DFT results

polar orthorhombic (Pca21) ZrO2 with Y on 3.12% of the cation sites and Ta on 3.12% of the cation sites, stress-free, one quasi-random Zr30YTaO64 cell, uniform polarization reversal with the polar and spacer layers swapping roles
functional: r2SCAN meta-GGA
remark: not checked against measurements; another path to the same state is lower
polarization reversal barrier: 71.8 meV per formula unit

zinc-blende GeSi (F$\bar{4}$3m), Ga substituting for Ge (GaGe), ordered cell, defect charge -1, defect density 1e20 cm⁻³, relaxation time approximation at 300 K, scattering by free carriers not included
functional: r2SCAN + T-matrix and Boltzmann transport
remark: this method missed its lab check on dopants that give free carriers; the real, disordered material conducts heat much less well
frequency below which phonons contribute 50% of κ$_{L}$: 2.0 THz
mean free path below which phonons carry 50% of the heat: 850 nm

gaseous PtCl(CO)2⁻, singlet, anion of: dicarbonylchloroplatinum
functional: ωB97X-D3(BJ)
Hirshfeld charge on Pt: 0.04 e
Hirshfeld charge on Cl: -0.56 e
charge per CO ligand (Hirshfeld): -0.24 e

tantalum disilicide (P6$_{2}$22), Ta interstitial (Ta$_\text{i}$), (Ta-Si)_Si dumbbell interstitial, roughly ∥ ⟨1-22⟩
functional: RPBE + dilute-defect thermodynamics with r2SCAN vibrations
remark: not checked against measurements
log10 of the equilibrium defect site fraction (per lattice site) at 400 °C, on-stoichiometry: -46.3
log10 of the equilibrium defect concentration per lattice site at 400 °C with 0.2 at.% excess Si: -56.9
log10 of the equilibrium defect concentration per lattice site at 400 °C with 0.2 at.% excess Ta: -33.8

substrate-free ZrO$_{2}$ film with a thickness of 8 cation layers, cut parallel to the (101) plane of the polar Pca21 crystal, polar axis c, with 1 × (O²⁻ added on the positive face and O²⁻ taken off on the negative face) per 37 Å² cell
functional: r2SCAN+rVV10
remark: not checked against measurements
interlayer separation Δz between cation planes 1 and 2 (plane 1 at the positive polar surface): 1.661 Å
interlayer separation Δz between cation planes 2 and 3 (plane 1 at the positive polar surface): 1.841 Å
interlayer separation Δz between cation planes 3 and 4 (plane 1 at the positive polar surface): 1.771 Å
interlayer separation Δz between cation planes 4 and 5 (plane 1 at the positive polar surface): 1.826 Å
interlayer separation Δz between cation planes 5 and 6 (plane 1 at the positive polar surface): 1.801 Å
interlayer separation Δz between cation planes 6 and 7 (plane 1 at the positive polar surface): 1.860 Å

a Si dangling bond (backed by two Ge and one Si) with B in place of the Si near the interface of HfO2/SiO2 on Si0.75Ge0.25(001) strained to Si, 0.6 Å into the Si0.75Ge0.25 from interface 4, the lower (001) face of Si0.75Ge0.25 against SiO2
functional: HSE06 hybrid DFT
remark: one site in one model; this method missed its lab check
isotropic HFCC (11B) of the atom with the largest spin population, charge state -1: 67.2 MHz

cluster of 6 Ir atoms on the clean rutile TiO$_{2}$(110) surface, non-reacted adsorption configuration
functional: rev-vdW-DF2
remark: the same calculation in r2SCAN+rVV10 missed its lab check; depends on the slab's thickness
energy of the heaped or upright form less the flat-lying form: -0.55 eV

gaseous SiH3, name: silyl radical
functional: B2GP-PLYP-D3(BJ)//ωB97X-D3(BJ)
remark: not checked against measurements
VIE: 8.80 eV
EA_vert: 0.78 eV
VDE of the anion: 1.74 eV

gallium arsenide (F$\bar{4}$3m), under [110] uniaxial tensile stress
functional: r2SCAN meta-GGA
E$_{strain}$ at tensile strain ε = 15%: 140.8 meV/atom
E$_{strain}$ at tensile strain ε = 17.5%: 180.8 meV/atom
E$_{strain}$ at tensile strain ε = 20%: 222.8 meV/atom
E$_{strain}$ at tensile strain ε = 22.5%: 265.8 meV/atom
E$_{strain}$ at tensile strain ε = 25%: 308.2 meV/atom
E$_{strain}$ at tensile strain ε = 27.5%: 350.1 meV/atom

clean Si(100)-p(2×2) surface with asymmetric dimers, O atom (bonded to H and C) of intact adsorbed CF3COOH, surface coverage 0.85 nm⁻²
functional: r2SCAN+rVV10
remark: at best metastable, as a reacted form is lower
r(O-H): 0.97 Å
r(O-C): 1.39 Å
height z (z = 0 at the top heavy atom of the adsorbate-free surface): 1.8 Å

aqueous cleavage of the Si-Si bond of SiH(OH)-SiH2 in the ring SiH(OH)(SiH2)4 (a cluster model of amorphous silicon) by water, 3 additional explicit water molecules, pure water, associative pathway, not the lowest one found
functional: PBE0-D3(BJ)/SMD//B3LYP-D4
remark: this method missed its lab check
overall free-energy barrier ΔG‡ (25 °C, largest climb from the reactants or any earlier minimum): 86.0 kJ mol⁻¹

fluorosilicate glass (SiOF) with 7% F (modelled as Si36F8O68), reaction Si-F + HF → Si-F + HF of one molecule with one Si-F bond, at one 1.59 Å bond picked as typical, with the attacked Si bonded to 1 F and 3 O, and the leaving F to 1 Si
functional: PBE0-D3(BJ) on r2SCAN+rVV10 geometries
remark: barely checked against measurements; the glass is a bond-switching model; probably about 0.2 eV too low, to judge by coupled cluster on molecules
transition state energy E$_{TS}$ (referenced to the free gas and pristine glass): 1.31 eV
E$_{a}$ (from the molecule's lowest state next to the bond): 1.72 eV